Q: What does r2SCAN meta-GGA give for tetragonal Ga2CuSbTe2 in No. 119?
A: The net magnetic moment μ is 0.00 μB per atom.

Task: estimate the r2SCAN+rVV10 result for orthorhombic HgBiCsTe3 in No. 63.
Answer: cell volume per atom 37.2 Å3/atom

Task: estimate the r2SCAN meta-GGA result for the tetragonal Ti5GeSi2 (112) surface in No. 140.
Answer: work function Φ 3.44 eV

Task: estimate the r2SCAN meta-GGA result for Y4Fe3Al16 in P4/mmm.
Answer: cell volume per atom 17.8 Å3/atom